We ran AM05 on tetragonal Mn₂CuGe [P4/mmm] (spins up-down-up-down) and found that its largest spin moment on one atom is 2.596 μB and its energy relative to the parallel start is 127.1 meV per Mn atom. We ran HSE06 hybrid DFT on Cs2KCrBrCl5 [I4mm] and found that its largest spin moment on one atom is 2.965 μB. When monoclinic Mn₂GeCl₆ [C2/m] is calculated with DFT-LDA, the largest spin moment on one atom is 4.338 μB. When rhombohedral NdAgSeTe [R-3m] is calculated with r²SCAN0, the largest spin moment on one atom is 2.743 μB. When SnB2VO6 [R-3] is calculated with LDA+U, the largest spin moment on one atom is 1.015 μB. When wolframite-type MnMoO₄ (-1.5% biaxial strain in the (001) plane) is calculated with PBEsol+U, the largest spin moment on one atom is 4.449 μB. We ran PBEsol+SOC on rhombohedral LiGaMn₂O₆ [R3] (spins alternating (0001) planes) and found that its largest spin moment on one atom is 2.567 μB and its largest orbital moment on one atom, in size is 0.021 μB. When orthorhombic Rb₂Ag₃CrO₄ [Ibam] is calculated with r2SCAN meta-GGA, the largest spin moment on one atom is 1.850 μB.